According to LDA, wurtzite Al0.75Sc0.25N with Mg on 2.08% of the cation sites and Zr on 2.08% of the cation sites (stress-free, one quasi-random Al34Sc12ZrMgN48 cell, single domain) (remark: the same calculation in r2SCAN+rVV10 missed its lab check) has a piezoelectric strain constant d33 of 20.8 pm/V, a piezoelectric strain constant d31 of -7.7 pm/V, a piezoelectric strain constant d15 of -3.0 pm/V and a piezoelectric strain coefficient d33,f of a laterally clamped film, along c of 11.37 pm/V.

At the r²SCAN level, wz-AlN:Mg,V with 16.7% Mg and 8.33% V as percentages of all cation sites (zero pressure, one Al36Mg8V4N48 SQS, single-domain state) (remark: the same calculation in r2SCAN+rVV10 missed its lab check) shows a piezoelectric strain constant d33 of 7.2 pm/V, a piezoelectric strain constant d31 of -2.7 pm/V, a piezoelectric strain constant d15 of -2.2 pm/V and a piezoelectric strain coefficient d33,f of a laterally clamped film, along c of 5.21 pm/V.

According to r²SCAN+rVV10, Pca2_1 ZrO2:(Al,Sc) with 6.25% Al and 6.25% Sc on the cation sublattice and 3.12% charge-compensating V_O on the O sublattice (stress-free, one Zr28Al2Sc2O62 SQS, monodomain, 1 = long axis, 3 = polarization direction with fluorite as the nonpolar reference) (remark: not checked against measurements; a more distorted form of the stress-free polar phase is lower) has a piezoelectric strain constant d33 of -5.4 pm/V, a piezoelectric strain constant d31 of 2.9 pm/V, a piezoelectric strain constant d32 of -3.4 pm/V, a piezoelectric strain constant d15 of 1.1 pm/V, a piezoelectric strain constant d24 of 13.5 pm/V and a piezoelectric strain coefficient d33,f of a laterally clamped film, along c of -5.69 pm/V.

At the PBEsol level, wz-AlN:Mg,W with 6.25% Mg and 2.08% W as percentages of all cation sites (zero pressure, one Al44Mg3WN48 SQS, single-domain state) (remark: the same calculation in r2SCAN+rVV10 missed its lab check) shows a piezoelectric strain constant d33 of 7.8 pm/V, a piezoelectric strain constant d31 of -3.0 pm/V, a piezoelectric strain constant d15 of -3.1 pm/V and a piezoelectric strain coefficient d33,f of a laterally clamped film, along c of 5.70 pm/V.

According to HSE06, wurtzite Zn0.67Mg0.33O with Al on 8.33% of the cation sites and compensating vacancies on 4.17% of the cation sites (stress-free, one quasi-random Zn26Mg16Al4O48 cell, single domain) (remark: the same calculation in r2SCAN+rVV10 missed its lab check) has a piezoelectric strain constant d33 of 17.9 pm/V, a piezoelectric strain constant d31 of -7.3 pm/V, a piezoelectric strain constant d15 of -8.9 pm/V and a piezoelectric strain coefficient d33,f of a laterally clamped film, along c of 9.48 pm/V.

According to PBEsol, wurtzite Al0.75Sc0.25N alloyed with Ga at 16.7% of the cation sites (zero pressure, one Al28Sc12Ga8N48 SQS, single-domain state) (remark: the same calculation in r2SCAN+rVV10 missed its lab check) has a piezoelectric strain constant d33 of 14.5 pm/V, a piezoelectric strain constant d31 of -5.5 pm/V, a piezoelectric strain constant d15 of -3.1 pm/V and a piezoelectric strain coefficient d33,f of a laterally clamped film, along c of 8.73 pm/V.

According to HSE06, wurtzite AlN with Dy on 33.3% of the cation sites (stress-free, one quasi-random Al32Dy16N48 cell, single domain) (remark: the same calculation in r2SCAN+rVV10 missed its lab check) has a piezoelectric strain constant d33 of 15.6 pm/V, a piezoelectric strain constant d31 of -6.9 pm/V, a piezoelectric strain constant d15 of -5.2 pm/V and a piezoelectric strain coefficient d33,f of a laterally clamped film, along c of 8.46 pm/V.

At the PBEsol level, wz-AlN:Ca,Si with 4.17% Ca and 4.17% Si as percentages of all cation sites (zero pressure, one Al44Ca2Si2N48 SQS, single-domain state) (remark: the same calculation in r2SCAN+rVV10 missed its lab check) shows a piezoelectric strain constant d33 of 6.4 pm/V, a piezoelectric strain constant d31 of -2.7 pm/V, a piezoelectric strain constant d15 of -3.5 pm/V and a piezoelectric strain coefficient d33,f of a laterally clamped film, along c of 4.67 pm/V.

According to HSE06, wz-Al0.67Sc0.33N:Zn,Si with 2.08% Zn and 2.08% Si as percentages of all cation sites (zero pressure, one Al30Sc16SiZnN48 SQS, single-domain state) (remark: the same calculation in r2SCAN+rVV10 missed its lab check) has a piezoelectric strain constant d33 of 22.3 pm/V, a piezoelectric strain constant d31 of -8.0 pm/V, a piezoelectric strain constant d15 of -2.4 pm/V and a piezoelectric strain coefficient d33,f of a laterally clamped film, along c of 12.13 pm/V.

At the PBEsol level, wz-GaN:Zn,Ge with 16.7% Zn and 16.7% Ge as percentages of all cation sites (zero pressure, one Ga32Zn8Ge8N48 SQS, single-domain state) (remark: the same calculation in r2SCAN+rVV10 missed its lab check) shows a piezoelectric strain constant d33 of 2.6 pm/V, a piezoelectric strain constant d31 of -1.4 pm/V, a piezoelectric strain constant d15 of -3.3 pm/V and a piezoelectric strain coefficient d33,f of a laterally clamped film, along c of 1.88 pm/V.

At the LDA level, wz-AlN:Ca,Sn with 4.17% Ca and 4.17% Sn as percentages of all cation sites (zero pressure, one Al44Ca2Sn2N48 SQS, single-domain state) (remark: the same calculation in r2SCAN+rVV10 missed its lab check) shows a piezoelectric strain constant d33 of 7.0 pm/V, a piezoelectric strain constant d31 of -2.9 pm/V, a piezoelectric strain constant d15 of -3.7 pm/V and a piezoelectric strain coefficient d33,f of a laterally clamped film, along c of 5.00 pm/V.

According to HSE06, polar orthorhombic (Pca21) Hf0.5Zr0.5O2 with In on 6.25% of the cation sites and Ta on 6.25% of the cation sites (stress-free, one Hf14Zr14In2Ta2O64 SQS, monodomain, 1 = long axis, 3 = polarization direction with fluorite as the nonpolar reference) (remark: not checked against measurements) has a piezoelectric strain constant d33 of -1.8 pm/V, a piezoelectric strain constant d31 of -5.9 pm/V, a piezoelectric strain constant d32 of -1.5 pm/V, a piezoelectric strain constant d15 of -4.5 pm/V, a piezoelectric strain constant d24 of 6.2 pm/V and a piezoelectric strain coefficient d33,f of a laterally clamped film, along c of -3.63 pm/V.